Simulation summary

According to ωB97M-V//ωB97X-D3(BJ), gaseous ReOF2⁺ (cation of: difluorooxorhenium) (remark: a ground state's spin is unsure) has a ground-state spin multiplicity (2S + 1) of 3.
According to ωB97M-V//ωB97X-D3(BJ), gaseous CuH(CH3)Cl (remark: a species has a lower, rearranged form) has a spin multiplicity of the ground state of 3.
At the ωB97M-V//PBE0-D3(BJ) level, gaseous SbEt shows a ground-state multiplicity of 3.
At the ωB97M-V//ωB97X-D3(BJ) level, gaseous nacnac⁺ (rearranged, cation of: the neutral radical of the N,N'-dimethyl-2,4-pentanediiminato ligand) shows a ground-state spin multiplicity (2S + 1) of 1.
According to ωB97M-V//ωB97X-D3(BJ), gaseous IrClBr3 (name: tribromochloroiridium) (remark: a ground state's spin is unsure) has a ground-state spin multiplicity (2S + 1) of 2.
At the ωB97M-V//ωB97X-D3(BJ) level, gaseous MoH2Cl (name: chlorodihydridomolybdenum) shows a ground-state spin multiplicity (2S + 1) of 4.
At the ωB97M-V//ωB97X-D3(BJ) level, gaseous RhF(CO)3 (name: tricarbonylfluororhodium) shows a ground-state spin multiplicity (2S + 1) of 1.
At the ωB97M-V//ωB97X-D3(BJ) level, gaseous CN⁺ (cation of: cyano radical) shows a ground-state spin multiplicity (2S + 1) of 3.
At the ωB97M-V//ωB97X-D3(BJ) level, gaseous S2 (name: disulfur) shows a ground-state spin multiplicity (2S + 1) of 3.
According to ωB97M-V//ωB97X-D3(BJ), gaseous SO2Cl⁺ (cation of: chlorodioxosulfur) has a ground-state spin multiplicity (2S + 1) of 1.
At the ωB97M-V//ωB97X-D3(BJ) level, gaseous IrCl2(NH2) (name: amidodichloroiridium) shows a ground-state spin multiplicity (2S + 1) of 1.
According to ωB97M-V//ωB97X-D3(BJ), gaseous Zr(OMe) (name: methoxozirconium) has a ground-state spin multiplicity (2S + 1) of 2.
At the ωB97M-V//ωB97X-D3(BJ) level, gaseous SnH2Ph⁺ (cation of: dihydrido(phenyl)tin) shows a ground-state spin multiplicity (2S + 1) of 1.
According to ωB97M-V//ωB97X-D3(BJ), gaseous Si(OMe) (name: methoxosilicon) has a ground-state spin multiplicity (2S + 1) of 2.
According to ωB97M-V//ωB97X-D3(BJ), gaseous Rh(dmae)2⁺ (cation of: bis(2-dimethylaminoethoxo)rhodium) has a ground-state spin multiplicity (2S + 1) of 1.
According to ωB97M-V//ωB97X-D3(BJ), gaseous HfF(NMe2) (name: (dimethylamido)fluorohafnium) has a ground-state spin multiplicity (2S + 1) of 1.
At the ωB97M-V//ωB97X-D3(BJ) level, gaseous CoS⁺ (cation of: cobalt monosulfide) shows a ground-state spin multiplicity (2S + 1) of 5.
According to ωB97M-V//ωB97X-D3(BJ), gaseous OsO2Cl⁺ (cation of: chlorodioxoosmium) has a ground-state spin multiplicity (2S + 1) of 1.
According to ωB97M-V//ωB97X-D3(BJ), gaseous SiH2Cl has a spin multiplicity of the ground state of 2.
At the ωB97M-V//ωB97X-D3(BJ) level, gaseous Ru(CO)(PF3) (name: carbonyl(trifluorophosphine)ruthenium) (remark: a ground state's spin is unsure) shows a ground-state spin multiplicity (2S + 1) of 1.
According to ωB97M-V//ωB97X-D3(BJ), gaseous WHF⁻ (anion of: fluorohydridotungsten) (remark: a ground state's spin is unsure) has a ground-state spin multiplicity (2S + 1) of 4.
At the ωB97M-V//ωB97X-D3(BJ) level, gaseous FeS (name: iron monosulfide) shows a ground-state spin multiplicity (2S + 1) of 5.
At the ωB97M-V//ωB97X-D3(BJ) level, gaseous Sn(NH2)3⁺ (cation of: triamidotin) (remark: a structure keeps a stray imaginary mode) shows a ground-state spin multiplicity (2S + 1) of 1.
According to ωB97M-V//ωB97X-D3(BJ), gaseous WO(OMe)2⁻ (anion of: dimethoxooxotungsten) has a ground-state spin multiplicity (2S + 1) of 2.